crystal; system; functional; remark; infrared intensity gained (per cell, as that of one line of the same height) [km/mol]
Q³ α-cristobalite SiO2(101) surface (4.9 SiOH nm⁻²); gain peak (mostly the symmetric C-H stretch of CH3 bonded to N) in the infrared difference spectrum (after less before, reacting groups only, field normal to the surface, 20 cm-1 line width) of the step B-O-H* + Hf(NMe2)4 → B-O-Hf(NMe2)3* + HNMe2 (earlier: BCl3 binds at O-H and loses Cl as HCl, then H2O replaces the grafted group's Cl with OH, releasing HCl (twice)), 1.6 nm² cell; r2SCAN+rVV10; "not checked against measurements; the product may have lower forms"; 140